We ran DFT (PBEsol) on Cd2Hg3S2Te3 in Imm2 and found that its near-Fermi-level density of states (DOS, window half-width ≈ 0.2 eV) is 0.399 states/eV per atom. We ran DFT (PBEsol) on Re2GaC in P6_3/mmc, hexagonal (at 5 GPa) and found that its near-Fermi-level density of states (DOS, window half-width ≈ 0.2 eV) is 0.786 states/eV per atom.